{"formula": "ScPd₂Mg₂", "sg": "P3̄m1", "xc": "GGA-PBEsol", "elastic stiffness coefficient c33 [GPa]": 128.3, "elastic stiffness coefficient c44 [GPa]": 33.17, "polarization-averaged intraband plasma energy [eV]": 5.027, "basal-plane Drude plasma energy ħω_p [eV]": 4.973, "unscreened plasma frequency along c [eV]": 5.134, "ρ_0λ averaged over transport directions [10⁻¹⁶ Ω m²]": 11.84}
{"formula": "Co₂Al₃", "sg": "P3̄m1", "xc": "HISS", "elastic stiffness coefficient c33 [GPa]": 320.8, "elastic stiffness coefficient c44 [GPa]": 75.66, "VRH Poisson's ratio": 0.281, "v_L (polycrystal) [km s⁻¹]": 7.375, "isotropic aggregate V_S [km s⁻¹]": 4.068, "Debye temperature (elastic) [K]": 574.9}
{"formula": "NiO", "sg": "P42/mmc", "xc": "GGA-PBEsol", "elastic stiffness coefficient c33 [GPa]": 462.7, "elastic stiffness coefficient c44 [GPa]": 42.01, "highest Γ-point phonon frequency of the simulation cell [1/cm]": 672.3, "VRH Poisson's ratio": 0.378, "v_L (polycrystal) [km s⁻¹]": 6.652, "isotropic aggregate V_S [km s⁻¹]": 2.948, "experiment": "NiO (Fm-3m): longitudinal speed of sound 6.58 km/s (298 K), transverse speed of sound 3.68 km/s (293 K); NiO (trigonal, R-3m): Poisson's ratio 0.278 (single crystal, 296 K, Hill average from single-crystal constants, ultrasonic pulse)"}
{"formula": "LuBiV₂O₈", "sg": "I4̄", "xc": "r²SCAN", "elastic stiffness coefficient c33 [GPa]": 208.4, "elastic stiffness coefficient c44 [GPa]": 54.40, "VRH Poisson's ratio": 0.328, "v_L (polycrystal) [km s⁻¹]": 5.716, "isotropic aggregate V_S [km s⁻¹]": 2.892, "Debye temperature (elastic) [K]": 421.6}
{"formula": "RbSnSb", "sg": "R3m", "xc": "GGA-PBEsol", "elastic stiffness coefficient c33 [GPa]": 39.54, "elastic stiffness coefficient c44 [GPa]": 13.70, "VRH Poisson's ratio": 0.247, "v_L (polycrystal) [km s⁻¹]": 2.969, "isotropic aggregate V_S [km s⁻¹]": 1.720, "Debye temperature (elastic) [K]": 169.0}
{"formula": "Sc₃ZnAl₂", "sg": "P4/mmm", "xc": "GGA-PBEsol", "elastic stiffness coefficient c33 [GPa]": 98.80, "elastic stiffness coefficient c44 [GPa]": 89.85, "VRH Poisson's ratio": 0.259, "v_L (polycrystal) [km s⁻¹]": 6.200, "isotropic aggregate V_S [km s⁻¹]": 3.536, "Debye temperature (elastic) [K]": 442.3}
{"formula": "La₄Sc", "sg": "R3̄m", "xc": "GGA-PBEsol", "elastic stiffness coefficient c33 [GPa]": 63.72, "elastic stiffness coefficient c44 [GPa]": 15.38, "VRH Poisson's ratio": 0.248, "v_L (polycrystal) [km s⁻¹]": 2.922, "isotropic aggregate V_S [km s⁻¹]": 1.692, "Debye temperature (elastic) [K]": 176.9}
{"formula": "Rb2SeCl4Br2", "sg": "I4/mmm", "xc": "GGA-PBEsol", "elastic stiffness coefficient c33 [GPa]": 20.19, "elastic stiffness coefficient c44 [GPa]": 9.30, "VRH Poisson's ratio": 0.267, "v_L (polycrystal) [km s⁻¹]": 2.600, "isotropic aggregate V_S [km s⁻¹]": 1.466, "Debye temperature (elastic) [K]": 157.9}
{"formula": "Hf3Sc2Zn", "sg": "P4/mmm", "xc": "GGA-PBEsol", "elastic stiffness coefficient c33 [GPa]": 123.3, "elastic stiffness coefficient c44 [GPa]": 59.77, "VRH Poisson's ratio": 0.298, "v_L (polycrystal) [km s⁻¹]": 3.954, "isotropic aggregate V_S [km s⁻¹]": 2.119, "Debye temperature (elastic) [K]": 257.4}
{"formula": "Zn₂AsI", "sg": "I4̄2d", "xc": "GGA-PBEsol", "elastic stiffness coefficient c33 [GPa]": 63.26, "elastic stiffness coefficient c44 [GPa]": 24.29, "highest Γ-point phonon frequency of the simulation cell [1/cm]": 292.8, "VRH Poisson's ratio": 0.307, "v_L (polycrystal) [km s⁻¹]": 3.557, "isotropic aggregate V_S [km s⁻¹]": 1.879}
{"formula": "La₂Ag₂SiGa", "sg": "P3m1", "xc": "GGA-PBEsol", "elastic stiffness coefficient c33 [GPa]": 71.41, "elastic stiffness coefficient c44 [GPa]": 32.94, "polarization-averaged intraband plasma energy [eV]": 2.621, "basal-plane Drude plasma energy ħω_p [eV]": 2.805, "unscreened plasma frequency along c [eV]": 2.206, "ρ_0λ averaged over transport directions [10⁻¹⁶ Ω m²]": 19.65}
{"formula": "BaP₂O₆", "sg": "P3̄1m", "xc": "GGA-PBEsol", "elastic stiffness coefficient c33 [GPa]": 228.7, "elastic stiffness coefficient c44 [GPa]": 48.28, "VRH Poisson's ratio": 0.273, "v_L (polycrystal) [km s⁻¹]": 7.323, "isotropic aggregate V_S [km s⁻¹]": 4.094, "Debye temperature (elastic) [K]": 597.2}
{"formula": "Ba₂Sr₂Cd₄Si₃Ge", "sg": "I4mm", "xc": "GGA-PBEsol", "elastic stiffness coefficient c33 [GPa]": 68.84, "elastic stiffness coefficient c44 [GPa]": 24.80, "VRH Poisson's ratio": 0.237, "v_L (polycrystal) [km s⁻¹]": 3.785, "isotropic aggregate V_S [km s⁻¹]": 2.223, "Debye temperature (elastic) [K]": 246.9}
{"formula": "Hf₃C₂P", "sg": "P3̄m1", "xc": "GGA-PBEsol", "elastic stiffness coefficient c33 [GPa]": 381.5, "elastic stiffness coefficient c44 [GPa]": 173.8, "VRH Poisson's ratio": 0.210, "v_L (polycrystal) [km s⁻¹]": 5.889, "isotropic aggregate V_S [km s⁻¹]": 3.568, "Debye temperature (elastic) [K]": 488.5}
{"formula": "InAl₂As₃", "sg": "I4̄m2", "xc": "GGA-PBEsol", "elastic stiffness coefficient c33 [GPa]": 94.99, "elastic stiffness coefficient c44 [GPa]": 44.55, "VRH Poisson's ratio": 0.280, "calculated Vickers hardness (empirical relation) [GPa]": 5.185, "v_L (polycrystal) [km s⁻¹]": 5.030, "isotropic aggregate V_S [km s⁻¹]": 2.782}
{"formula": "CaLa2InS", "sg": "P4/mmm", "xc": "WC", "elastic stiffness coefficient c33 [GPa]": 106.0, "elastic stiffness coefficient c44 [GPa]": 19.01, "VRH Poisson's ratio": 0.265, "v_L (polycrystal) [km s⁻¹]": 4.267, "isotropic aggregate V_S [km s⁻¹]": 2.414, "Debye temperature (elastic) [K]": 253.7}
{"formula": "Cs₂Rb₂BeAs₂", "sg": "R3̄m", "xc": "BEEF-vdW", "elastic stiffness coefficient c33 [GPa]": 26.44, "elastic stiffness coefficient c44 [GPa]": 3.14, "highest Γ-point phonon frequency of the simulation cell [1/cm]": 738.8, "VRH Poisson's ratio": 0.320, "v_L (polycrystal) [km s⁻¹]": 2.422, "isotropic aggregate V_S [km s⁻¹]": 1.246}
{"formula": "Ti₄AlSiC₂", "sg": "P6̄m2", "xc": "GGA-PBEsol", "elastic stiffness coefficient c33 [GPa]": 306.9, "elastic stiffness coefficient c44 [GPa]": 134.2, "VRH Poisson's ratio": 0.190, "v_L (polycrystal) [km s⁻¹]": 8.710, "isotropic aggregate V_S [km s⁻¹]": 5.391, "Debye temperature (elastic) [K]": 750.8}
{"formula": "Na₂CdGeS₄", "sg": "I4̄2m", "xc": "GGA-PBEsol", "elastic stiffness coefficient c33 [GPa]": 106.3, "elastic stiffness coefficient c44 [GPa]": 7.97, "highest Γ-point phonon frequency of the simulation cell [1/cm]": 382.7, "VRH Poisson's ratio": 0.321, "v_L (polycrystal) [km s⁻¹]": 3.767, "isotropic aggregate V_S [km s⁻¹]": 1.935}
{"formula": "LaPtAs", "sg": "I4₁md", "xc": "HSE", "elastic stiffness coefficient c33 [GPa]": 217.7, "elastic stiffness coefficient c44 [GPa]": 37.03, "VRH Poisson's ratio": 0.330, "v_L (polycrystal) [km s⁻¹]": 4.168, "isotropic aggregate V_S [km s⁻¹]": 2.102, "Debye temperature (elastic) [K]": 248.3}
{"formula": "AgCuPS₄", "sg": "I4̄", "xc": "GGA-PBEsol", "elastic stiffness coefficient c33 [GPa]": 52.61, "elastic stiffness coefficient c44 [GPa]": 15.93, "VRH Poisson's ratio": 0.368, "v_L (polycrystal) [km s⁻¹]": 3.985, "isotropic aggregate V_S [km s⁻¹]": 1.819, "Debye temperature (elastic) [K]": 221.8}
{"formula": "LaZnSn2", "sg": "P4/nmm", "xc": "r²SCAN", "elastic stiffness coefficient c33 [GPa]": 69.56, "elastic stiffness coefficient c44 [GPa]": 35.37, "VRH Poisson's ratio": 0.258, "v_L (polycrystal) [km s⁻¹]": 3.836, "isotropic aggregate V_S [km s⁻¹]": 2.191, "Debye temperature (elastic) [K]": 244.7}
{"formula": "TiNi₆In", "sg": "P4/mmm", "xc": "GGA-PBEsol", "elastic stiffness coefficient c33 [GPa]": 260.8, "elastic stiffness coefficient c44 [GPa]": 120.4, "VRH Poisson's ratio": 0.309, "v_L (polycrystal) [km s⁻¹]": 5.869, "isotropic aggregate V_S [km s⁻¹]": 3.083, "Debye temperature (elastic) [K]": 450.3}
{"formula": "Y₂ZrN₃", "sg": "P3̄m1", "xc": "HSE12s", "elastic stiffness coefficient c33 [GPa]": 423.1, "elastic stiffness coefficient c44 [GPa]": 157.2, "VRH Poisson's ratio": 0.204, "v_L (polycrystal) [km s⁻¹]": 8.055, "isotropic aggregate V_S [km s⁻¹]": 4.910, "Debye temperature (elastic) [K]": 680.0}